We ran r2SCAN on the 197Au Mössbauer effect in AuPtPdHf [I-4m2, tetragonal] and found that its QS(Au) is -2.06 mm/s, its electric field gradient V_zz at Au is -19.4 ×10²¹ V/m² and its asymmetry parameter of the electric field gradient at Au is 0.00.

We ran r2SCAN on the 193Ir Mössbauer effect in IrRh4Mo [Cmmm, orthorhombic] and found that its QS(Ir) is -0.85 mm/s, its electric field gradient V_zz at Ir is -5.22 ×10²¹ V/m² and its asymmetry parameter of the electric field gradient at Ir is 0.57.